Computed values

Task: estimate the r2SCAN+rVV10 result for the reaction O-H* + HfCp2Cl2 → O-Hf(C5H5)2Cl* + HCl (HfCp2Cl2 = dichlorobis(cyclopentadienyl)hafnium) at a full inhibitor layer of bis(dimethylamino)dimethylsilane (bound by SiMe2(NMe2)2 + H* → SiC4H12N* + C2H7N; 2.1 per nm²), less one molecule per cell, on amorphous SiO2 with 4.1 OH per nm² (1.45 nm² cell) (remark: not checked against measurements; one patch of a glass that a learned potential made; the reference layer relaxed to a lower form; the slab has a lower form).
Answer: transition-state level, with the zero of energy at the separated reactants 0.34 eV, E_a from the adsorbed state 1.20 eV, inhibitor-induced shift in transition-state energy (inhibited minus uninhibited surface, each at its best site) 0.78 eV, reaction energy to the adsorbed products, relative to the separated reactants -0.08 eV and reaction energy between isolated reactants and isolated products 0.09 eV